First-principles data

When Rb₄KI₅ (Immm) is calculated with r²SCAN, the ΔHf is -1.8 eV per atom.

When CoCu (Pm3̄m) is calculated with DFT-LDA, the ΔHf is 0.3 eV per atom.

When Au₅Ag (P6̄2m) is calculated with HSE (remark: doubtful: it includes the strain energy of another functional's geometry), the ΔHf is 0.0 eV per atom.

When Ni8In (I4/mmm) (spins ferromagnetic) is calculated with r²SCAN, the ΔHf is 0.0 eV per atom.

We ran LAK on In₆N₂P₃As (P3m1) (remark: doubtful: it includes the strain energy of another functional's geometry) and found that its ΔHf is -0.2 eV per atom.

We ran BEEF-vdW on CrTi5HfN7 (R3m) (remark: doubtful: it includes the strain energy of another functional's geometry) and found that its ΔHf is -1.5 eV per atom.

When Ir3Pt9Al4 (Amm2) is calculated with GGA-PBEsol, the ΔHf is -0.6 eV per atom.

When Ti₃VN₄ (Cmmm) is calculated with r²SCAN, the ΔHf is -1.8 eV per atom.

When CrPd (P4/mmm) is calculated with GGA-PBEsol, the ΔHf is 0.1 eV per atom.

When IrAlF₆ (R3̄) is calculated with BLYP, the ΔHf is -2.5 eV per atom.

When NbMoCN (P3m1) is calculated with r²SCAN, the ΔHf is -0.5 eV per atom.

We ran PET-OMat-S (machine-learned potential) on Be₂Hg₃Se₂Te₃ (R3m) and found that its ΔHf is -0.2 eV per atom.

We ran HSE on RhRu5 (Cmmm) and found that its ΔHf is 0.1 eV per atom.

We ran PET-OMAD-S (machine-learned potential) on LuZnSn₂ (P4/nmm) and found that its ΔHf is -0.5 eV per atom.

When Fe₃Al₅ (P4/mmm) is calculated with r²SCAN, the ΔHf is -0.2 eV per atom.

When HfTaSe₃Te (P3m1) is calculated with HSE (remark: doubtful: it includes the strain energy of another functional's geometry), the ΔHf is -1.1 eV per atom.